Simulation summary

Task: estimate the r2SCAN+rVV10 shifted to the HSE06 gap result for Cs₂NaTlAs₂ (Ibam).
Answer: refractive index at 589 nm (along a) 3.50, refractive index at 589 nm (along b) 3.54 and refractive index at 589 nm (along c) 3.90

Task: estimate the r2SCAN meta-GGA result for K₂Ni₁₂As₇ (P6̄).
Answer: absorption of a small sphere in water (400 to 700 nm) 23 μm²/μm³ and absorption of a small sphere in water (700 to 1350 nm) 5.6 μm²/μm³

Task: estimate the r2SCAN meta-GGA result for ScIr₂Al (P4/mmm).
Answer: colour CIELAB (L*) 75, colour CIELAB (a*) -1, colour CIELAB (b*) 1 and colour CIELAB (C*) 2

Task: estimate the r2SCAN meta-GGA result for Co4PtGa5 (P4/mmm).
Answer: electrons per atom (filled shells, Co 3d) 8.0, band centre from the Fermi level (filled shells, Co 3d) -1.89 eV, electrons per atom (filled shells, Pt 5d) 9.0, band centre from the Fermi level (filled shells, Pt 5d) -4.23 eV, electrons per atom (filled shells, Ga 4s) 1.0 and band centre from the Fermi level (filled shells, Ga 4s) -7.95 eV

Task: estimate the r2SCAN + spin-orbit coupling result for K₂ThGeTe₄ (P2/m).
Answer: r2SCAN gap with the coupling 1.45 eV

Q: What does r2SCAN meta-GGA give for MnGe (P6₃/mmc)?
A: The states at the Fermi level is 0.27 per eV per atom.

Q: What does HSE06 hybrid DFT give for NaAg₂PSe₄ (I4̄2m)?
A: The calculated least direct gap is 1.84 eV and the calculated band gap with spin-orbit coupling is 1.40 eV.

Q: What does r2SCAN meta-GGA give for RbScHBP₂O₉ (P1̄)?
A: The quadrupole coupling size (Sc) is 8.27 MHz, the highest NQR line (Sc) is 1.73 MHz, the field gradient Vzz (H) is 4.10 ×10²¹ V/m², the field gradient's asymmetry (H) is 0.11, the quadrupole coupling size (H) is 0.283 MHz and the highest NQR line (H) is 0.220 MHz.

Task: estimate the r2SCAN shifted to the HSE06 gap result for Mg₂MnGaN₄ (Pmn2₁).
Answer: calculated onset above band gap 0.31 eV, onset of direct absorption at 10 per μm 2.61 eV, direct absorption at 589 nm 7.5 per μm and efficiency of an ideal solar cell 0.5 μm thick by direct absorption 20.0 %

Task: estimate the r2SCAN meta-GGA result for Sc₄Sb₂N (I4/mmm).
Answer: volume 20.1 Å³ per atom

Task: estimate the r2SCAN meta-GGA result for Y₃Pt₈Zn (R3m).
Answer: nearest neighbours (Pt–Pt) 2.66 Å, nearest neighbours (Pt–Zn) 2.77 Å and nearest neighbours (Y–Pt) 2.98 Å

Q: What does r2SCAN+rVV10 give for Cs₂TbYS₄ (P3̄m1)?
A: The volume is 28.7 Å³ per atom.